Simulation summary

Compound, Symmetry, System, Functional, Result
Co3Pt5, Cmmm, "(110) surface, ending in half a plane of CoPt over CoPt and CoPt and, on the other side, ending in half a plane of CoPt over 2 Pt", r2SCAN, averaged surface energy E_surf 2.10 J/m^2; mean tensile surface stress averaged over in-plane directions 2.5 N/m
Sc2Rh5ZnB2, P4/mbm, "(210) surface, ending in Sc over Rh (out of Rh3Zn) and Sc and, on the other side, ending in Sc over Rh2Zn (out of Rh3Zn) and Sc", r2SCAN, averaged surface energy E_surf 2.24 J/m^2; mean tensile surface stress averaged over in-plane directions 1.6 N/m
Tm3Al2, P42/mnm, "(001) surface, ending in 2 Tm over Al and, on the other side, ending in Al over Tm", r2SCAN, averaged surface energy E_surf 1.29 J/m^2; mean tensile surface stress averaged over in-plane directions 0.9 N/m
Mn3NiIr4, Pmmm, "(001) surface, ending in MnIr over MnIr and MnIr and, on the other side, ending in NiIr over MnIr", r2SCAN, averaged surface energy E_surf 2.83 J/m^2; mean tensile surface stress averaged over in-plane directions 1.8 N/m
La₄Rh₃, "I-43d, #220", "(2 1 1) surface, top layer half a layer of La, then La and Rh", r2SCAN, averaged surface energy E_surf 0.95 J/m^2; mean tensile surface stress averaged over in-plane directions 1.3 N/m
ordered SnTe₀.₅Se₁.₅, "Pm, #6", "(2 0 -1) surface, top layer Se, then Te and, on the other side, top layer Sn, then Se, Se, Sn and Te", r2SCAN+rVV10, averaged surface energy E_surf 0.43 J/m^2; mean tensile surface stress averaged over in-plane directions 0.4 N/m
Sr2InGa2, C2/m, "(001) surface, ending in Sr over In and, on the other side, ending in SrGa over SrGa", r2SCAN, averaged surface energy E_surf 0.65 J/m^2; mean tensile surface stress averaged over in-plane directions 0.2 N/m
Ga₈BiAs₇, "F-43m, #216", "(1 1 0) surface, top layer half a layer of Ga, then Ga₂As₄ and, on the other side, top layer half a layer of Ga, then Ga₄BiAs₃", r2SCAN, averaged surface energy E_surf 0.69 J/m^2; mean tensile surface stress averaged over in-plane directions 1.0 N/m
wurtzite-kesterite Ag₂ZnSiS₄, -, "(0 1 1) surface, top layer half a layer of Ag, then S and, on the other side, top layer half a layer of Ag, then Ag and S", r2SCAN, averaged surface energy E_surf 0.33 J/m^2; mean tensile surface stress averaged over in-plane directions 0.1 N/m
YRh₅, "P6/mmm, #191", "(10-11) surface, top layer Rh, then Rh and Rh and, on the other side, top layer YRh₂, then Rh", r2SCAN, averaged surface energy E_surf 1.98 J/m^2; mean tensile surface stress averaged over in-plane directions 2.3 N/m
BaFe₄O₇, "P6₃/m, #176", "(0001) surface, top layer Fe, then 3 O and, on the other side, top layer BaO, then Fe", r2SCAN+U, averaged surface energy E_surf 1.07 J/m^2; depth of empty surface states below the conduction band minimum 0.71 eV; mean tensile surface stress averaged over in-plane directions 0.8 N/m
AlSiCN, "P3m1, #156", "(10-11) surface, top layer Al, then N and, on the other side, top layer Si, then C", r2SCAN, averaged surface energy E_surf 3.25 J/m^2; mean tensile surface stress averaged over in-plane directions -1.0 N/m
Sc2RhCuGa4, Amm2, "(102) surface, ending in half a plane of Sc over Sc and 2 Ga and, on the other side, ending in half a plane of Sc over Ga", r2SCAN, averaged surface energy E_surf 1.58 J/m^2; mean tensile surface stress averaged over in-plane directions 1.0 N/m
Sr6Ga5N, R-3c, "(0001) surface, ending in half a plane of Sr over Ga and, on the other side, ending in half a plane of Sr over 3 Ga", r2SCAN, averaged surface energy E_surf 0.87 J/m^2; mean tensile surface stress averaged over in-plane directions 0.6 N/m
orthorhombic CaTiO₃, "Pnma, #62", "(0 1 0) surface, top layer CaO, then O and, on the other side, top layer O, then Ti", r2SCAN, averaged surface energy E_surf 1.28 J/m^2; filled surface-state level above E_v 1.05 eV; mean tensile surface stress averaged over in-plane directions 0.5 N/m
YAgZrS₄, "Imma, #74", "(1 1 0) surface, top layer half a layer of Ag, then S", r2SCAN, averaged surface energy E_surf 0.53 J/m^2; mean tensile surface stress averaged over in-plane directions -0.1 N/m
Nb4CoP, P4/mcc, "(001) surface, ending in 4 Nb over CoP and, on the other side, ending in CoP over 4 Nb", r2SCAN, averaged surface energy E_surf 2.44 J/m^2; mean tensile surface stress averaged over in-plane directions 2.3 N/m
YCu₂O₄, "I4₁/a, #88", "(2 1 1) surface, top layer Cu, then O and, on the other side, top layer O, then YO₂", r2SCAN, averaged surface energy E_surf 1.32 J/m^2; mean tensile surface stress averaged over in-plane directions 2.8 N/m
La₆NiGe₂S₁₄, "P3, #143", "(10-10) surface, top layer S, then S and La", r2SCAN, averaged surface energy E_surf 0.63 J/m^2; filled surface-state level above E_v 0.25 eV; depth of empty surface states below the conduction band minimum 0.38 eV; mean tensile surface stress averaged over in-plane directions 1.2 N/m
LaRu₂GeP, "I4mm, #107", "(1 0 3) surface, top layer Ru, then P and, on the other side, top layer Ru, then Ge", r2SCAN, averaged surface energy E_surf 1.44 J/m^2; mean tensile surface stress averaged over in-plane directions 0.9 N/m
triple perovskite Ba₃CoNb₂O₉, -, "(10-11) surface, top layer half a layer of CoO₂, then BaO", r2SCAN+U, averaged surface energy E_surf 1.13 J/m^2; mean tensile surface stress averaged over in-plane directions -0.4 N/m
α-FeP₄, -, "(0 0 1) surface, top layer 2 P, then Fe and, on the other side, top layer P, then 2 P and P", r2SCAN, averaged surface energy E_surf 1.70 J/m^2; mean tensile surface stress averaged over in-plane directions 1.6 N/m
MgNbPd₆, "P4/mmm, #123", "(0 0 1) surface, top layer 2 Pd, then NbPd and, on the other side, top layer MgPd, then 2 Pd", r2SCAN, averaged surface energy E_surf 1.52 J/m^2; mean tensile surface stress averaged over in-plane directions 1.0 N/m
YRu₄Sn₆, "I-42m, #121", "(1 1 0) surface, top layer RuSn, then 2 Sn and, on the other side, top layer YRu₂Sn₂, then RuSn", r2SCAN, averaged surface energy E_surf 1.31 J/m^2; mean tensile surface stress averaged over in-plane directions 0.7 N/m
Sr₃Pt₄Si₂, "C2/m, #12", "(1 0 0) surface, top layer Sr, then PtSi and, on the other side, top layer Sr, then Sr and PtSi", r2SCAN, averaged surface energy E_surf 0.77 J/m^2; mean tensile surface stress averaged over in-plane directions 0.3 N/m
BaSrZn, "I4mm, #107", "(1 0 3) surface, top layer Sr, then Zn and, on the other side, top layer Ba, then Zn", r2SCAN, averaged surface energy E_surf 0.47 J/m^2; mean tensile surface stress averaged over in-plane directions 0.1 N/m
ordered Mg₀.₂₅Zn₀.₇₅S, "Pm, #6", "(0 0 1) surface, top layer ZnS, then ZnS and ZnS and, on the other side, top layer MgS, then ZnS", r2SCAN, averaged surface energy E_surf 0.56 J/m^2; filled surface-state level above E_v 0.18 eV; mean tensile surface stress averaged over in-plane directions 0.1 N/m
Cu₂CdSnSe₃S, "Cm, #8", "(0 1 0) surface, top layer Cu₂Se₂, then CdSnSeS and, on the other side, top layer CdSnSeS, then Cu₂Se₂", r2SCAN, averaged surface energy E_surf 0.46 J/m^2; mean tensile surface stress averaged over in-plane directions 0.6 N/m
Tb5Tl3, I4/mcm, "(110) surface, ending in half a plane of Tb over Tl and, on the other side, ending in half a plane of Tb over Tb2Tl2", r2SCAN, averaged surface energy E_surf 1.25 J/m^2; mean tensile surface stress averaged over in-plane directions 0.7 N/m
Sc4AgGaAl2, R-3m, "(10-11) surface, ending in half a plane of Al over Sc and Ga and, on the other side, ending in half a plane of Al over Sc and Ag", r2SCAN, averaged surface energy E_surf 1.50 J/m^2; mean tensile surface stress averaged over in-plane directions 1.1 N/m
Y₂Ni₂Au, "Cmmm, #65", "(0 0 1) surface, top layer 2 Y, then Ni₂Au and, on the other side, top layer Ni₂Au, then 2 Y", r2SCAN, averaged surface energy E_surf 1.52 J/m^2; mean tensile surface stress averaged over in-plane directions 0.9 N/m
YMn₈Fe₄, "Cm, #8", "(0 0 1) surface, top layer 2 Mn, then 2 Mn and 2 Fe and, on the other side, top layer Y, then 2 Fe", r2SCAN, averaged surface energy E_surf 1.87 J/m^2; mean tensile surface stress averaged over in-plane directions 1.5 N/m